r²SCAN+rVV10 predicts that an unsupported (001) nanosheet comprising 4 cationic layers of orthorhombic Pca21-ZrO₂ ([001] polar axis, fluorine replacing oxygen 2 for 1, 2 O replaced per 27 Å² on each face, face polarity from the unrelaxed cut) (remark: not checked against measurements; the film left that phase as it relaxed, and what it became depends on the search) has an eff. coordination no., cation layer 1 from the positive-polarization side of 6.9, an eff. coordination no., cation layer 2 from the positive-polarization side of 6.7, an eff. coordination no., cation layer 3 from the positive-polarization side of 6.7 and an eff. coordination no., cation layer 4 from the positive-polarization side of 6.9. r²SCAN+rVV10 gives an unsupported (011) nanosheet comprising 12 cationic layers of orthorhombic Pca21-HfO₂ (polar c axis, bare surfaces) (remark: not checked against measurements; it may have no barrier to the lower form; only metastable) an eff. coordination no., cation layer 1 from the positive-polarization side of 4.7, an eff. coordination no., cation layer 2 from the positive-polarization side of 6.0, an eff. coordination no., cation layer 3 from the positive-polarization side of 6.7, an eff. coordination no., cation layer 4 from the positive-polarization side of 6.8, an eff. coordination no., cation layer 5 from the positive-polarization side of 6.5 and an eff. coordination no., cation layer 6 from the positive-polarization side of 6.5. r²SCAN+rVV10 gives a free-standing (-111) film of 8 cation layers cut from monoclinic (P21/c) Hf0.5Zr0.5O2 (Hf and Zr in alternate planes, with 4 H2O taken up on each face per 44 Å² cell) (remark: not checked against measurements; some molecules are loosely bound and turn easily; sensitive to the arrangement of H) a cation layer 1 effective coordination number (layers numbered from the higher-vacuum-level side) of 6.7, a cation layer 2 effective coordination number (layers numbered from the higher-vacuum-level side) of 6.8, a cation layer 3 effective coordination number (layers numbered from the higher-vacuum-level side) of 6.7, a cation layer 4 effective coordination number (layers numbered from the higher-vacuum-level side) of 6.7, a cation layer 5 effective coordination number (layers numbered from the higher-vacuum-level side) of 6.7 and a cation layer 6 effective coordination number (layers numbered from the higher-vacuum-level side) of 6.7.